Calculated properties

Calculations on CuAu(110) (space group Pm-3m) (8.6 Å thin film) with WC (remark: doubtful) yield a density of electronic states g(E) within roughly 0.2 eV on either side of the Fermi level of 0.286 states/eV per atom.
Calculations on a (001) film of ZrIr2Si (about 10 Å thick (on the ordered crystal's own axes), with Co for the outermost Ir) with DFT-r2SCAN yield a density of electronic states g(E) within roughly 0.2 eV on either side of the Fermi level of 0.337 states/eV per atom, a near-EF spin polarization of -23.05 % and a largest local spin magnetic moment μ_spin of 1.657 μB.
With DFT (LDA), we obtain for Sn4Cu4PdNi7 (space group Pmmm) (remark: doubtful: it includes the strain energy of another functional's geometry) a formation energy referenced to the Pmmm phases of Pd2CuSn and Ni2CuSn of 13.75 meV atom⁻¹.
Calculations on ScAuGa (space group P-6m2) with rev-vdW-DF2 yield a density of electronic states g(E) within roughly 0.4 eV on either side of the Fermi level of 0.521 states/eV per atom.
Calculations on a Te-for-Br substitution (Te(Br)) in a sheet of NbS2Br2 (site fraction 1/12) with sX-LDA (remark: doubtful) yield a VBM depth below vacuum of 6.12 eV.
With DFT-HSE06, we obtain for a S-for-C substitution (S(C)) in nickel carbide (Ni3C) (space group R-3c) (site fraction 1/8) (remark: doubtful: it includes the strain energy of another functional's geometry) a ΔE_sub of -0.36 eV.
With DFT-PBEsol, we obtain for CuNaBrI(11-20) (space group P3m1) (8.7 Å thin film) a computed direct gap Eg,dir of 1.942 eV.
Calculations on Ga2BN2P (space group Imm2) with DFT-HSE06 yield a B0 of 183 GPa.
With DFT-r2SCAN, we obtain for a Sn-for-Zn substitution (Sn(Zn)) in ZnMg3Ca2 (space group R-3m) (site fraction 1/4) a cell length a of 6.051 angstrom, a c lattice constant of 14.84 angstrom, a doped-site bond distance d_avg, averaged over the 6 nearest neighbours of 3.111 angstrom and a change in cell volume per atom of 0.985 %.
Calculations on a Bi-for-Ga substitution (Bi(Ga)) in SC16 gallium(III) arsenide (space group Pa-3) (site fraction 1/16) with TM yield a computed HOMO-LUMO energy gap ΔEHL of 0.154 eV.
With r2SCAN+SOC, we obtain for a neutral Ba vacancy (V(Ba)) in AgBaSi (space group Immm) (supercell size: 24 atoms) a density of electronic states g(E) within roughly 0.4 eV on either side of the Fermi level of 0.552 states/eV per atom.
Calculations on Sn2CdPbTe4 (space group P-1) with DFT-HSE06 (remark: doubtful: the cell's symmetry or starting geometry may have kept it from a lower structure) yield a computed largest energy gap near the Fermi level of 0.322 eV and a computed HOMO-LUMO energy gap ΔEHL of 0.322 eV.
Calculations on SrLaCuSe3 (space group P21/m) with DFT-HSE06 yield a computed direct gap Eg,dir of 1.549 eV.
Calculations on the (010) surface of Au3InAl (space group P21/m) (6.4 Å film) with DFT (LDA) yield a density of electronic states g(E) within roughly 0.2 eV on either side of the Fermi level of 0.391 states/eV per atom.
With DFT-r2SCAN, we obtain for Rh6MnCr5 (space group Cmmm) (remark: not the ground state) a density of electronic states g(E) within roughly 0.4 eV on either side of the Fermi level of 1.072 states/eV per atom, a near-EF spin polarization of 24.91 % and a largest local spin magnetic moment μ_spin of 3.452 μB.
Calculations on Ir2TiCaGe(100) (space group I-4m2) (4.0 Å thin film) with r2SCAN+D3(BJ)+SOC yield a work function Φ of 3.50 eV.
Calculations on Sr5CaSe6 (space group P-62m) with DFT-PBEsol yield a volume of 29.2 Å³ per atom.
With DFT-PBEsol, we obtain for neutral Pt on the Ru site (Pt(Ru)) (site 2 of 4) in Al3PtRu4Ti2 (space group R3m) (30-atom simulation cell, with respect to the elemental phases) an E_form of -0.95 eV.
Calculations on Zn4SSe3(010) (space group Cm) (3.9 Å thin film) with DFT-HSE06 yield a computed direct gap Eg,dir of 3.549 eV.
Calculations on the (110) surface of KO (space group Cmce) (9.6 Å film) with HISS yield an electron affinity χ of 0.63 eV.
With AM05, we obtain for Ge substituting for Ni in NiB (space group Cmcm) (1 in 12) a density of electronic states g(E) within roughly 0.4 eV on either side of the Fermi level of 0.429 states/eV per atom.
With r2SCAN+rVV10, we obtain for AlZnAsS (space group R3m) a conduction-band effective mass of 0.19 mₑ.
With DFT-r2SCAN, we obtain for Rh3GeBi2(010) (space group Cmc21) (10.1 Å thin film) a work function Φ of 4.56 eV.
Calculations on a neutral Se-on-Cl antisite in a sheet of AsSeCl (36-atom cell) with DFT-PBEsol yield a distance between the outermost atomic planes of 3.213 angstrom, a mean radial displacement of the defect's first coordination shell (positive outward) of -0.104 angstrom and a maximum atomic displacement in the host lattice of 0.128 angstrom.
With DFT-PBEsol, we obtain for Y2ZnAl (space group Fm-3m) a density of electronic states g(E) within roughly 0.2 eV on either side of the Fermi level of 0.631 states/eV per atom and an average Fermi velocity of 3.587 10⁵ m/s.
With r2SCAN-L, we obtain for a Cd-for-As substitution (Cd(As)) in niobium arsenide (NbAs) (space group I41md) (site fraction 1/18) a computed HOMO-LUMO energy gap ΔEHL of 0.000 eV.
Calculations on PdTiZr (space group I4mm) with MACE-MPA-0 (machine-learned potential) yield a formation energy from the elements of -0.46 eV/atom.
Calculations on neutral Ga on the P site (Ga(P)) (site 2 of 2) in Al5GaP3Sb3 (space group Pmm2) (supercell size: 24 atoms) with SCAN (remark: doubtful: the moment doesn't fit the electron count, so bands are partly filled on this k-mesh) yield a computed largest energy gap near the Fermi level of 0.331 eV and a computed HOMO-LUMO energy gap ΔEHL of 0.000 eV.
Calculations on Nb3Sr4SbO14 (space group Cm) with DFT-r2SCAN yield a ρ of 5.249 g/cm³, a mean nearest-neighbour distance of 2.030 angstrom, a cell length a of 27.24 angstrom, a lattice parameter b of 3.962 angstrom, a c lattice constant of 5.716 angstrom and a ∠(a, c) of the conventional cell of 90.08 degrees.
Calculations on VMoN2 (space group Pmm2) with DFT-r2SCAN yield a ρ of 7.774 g/cm³, a mean nearest-neighbour distance of 2.107 angstrom, a mean Mo–neighbor distance (6 nearest neighbors) of 2.144 angstrom and a mean V–neighbor distance (6 nearest neighbors) of 2.099 angstrom.
Calculations on In3RhMg12 (space group P4/mmm) with optB88-vdW yield a density of electronic states g(E) within roughly 0.4 eV on either side of the Fermi level of 0.439 states/eV per atom.
With SG4, we obtain for a neutral Ga vacancy (V(Ga)) (site 3 of 4) in Ga7As2Sb5 (space group I-4m2) (28-atom simulation cell, with respect to the elemental phases) (remark: doubtful: it includes the strain energy of another functional's geometry) an E_form of 2.52 eV.